DFT results

Al_Ga at the As core of the 90° Shockley partial dislocation in gallium arsenide in F-43m (Burgers vector 1/6⟨112⟩, line along ⟨110⟩, glide plane (111), core structure: glide set, with the double-period reconstruction, one defect per 16.0 Å of line) was studied in DFT (r2SCAN), where its nearest-neighbor distance of Al at the dislocation core, charge state 0 equals 2.46 angstrom, its q_Löwdin(Al) at the dislocation core, defect charge q = 0 equals 0.36 e, its distance from the dislocation core center to the most stable site, q = 0 equals 4.5 angstrom and its excess Voronoi volume of its most stable site in the clean dislocation core, for charge state 0 equals 6.0 %.